Simulation summary

Task: estimate the PBE result for tetragonal B2Co5Si in I4/mcm, no. 140.
Answer: lattice constant a 5.497 angstrom and cell length c 9.927 angstrom

Task: estimate the revTPSS result for rhombohedral BaIPZr in R3m, no. 160 (-2.4% biaxial strain in the (10-10) plane).
Answer: calculated VBM–CBM gap 0.00 eV

Q: What does PBE+U give for monoclinic K2Li4Mn2O5 in P21/c, no. 14?
A: The lattice constant a is 6.956 angstrom, the b-axis lattice constant is 5.967 angstrom, the cell length c is 11.29 angstrom and the β angle of the conventional unit cell is 125.8 degrees.

Measurements on unstrained O2Sn (P42/mnm) find a band gap of 3.6 eV (bulk).
Task: estimate the HSEsol result for rutile O2Sn in P42/mnm, no. 136 (+2% biaxial strain in the (110) plane, other dimensions held).
Answer: calculated minimum direct band gap 2.258 eV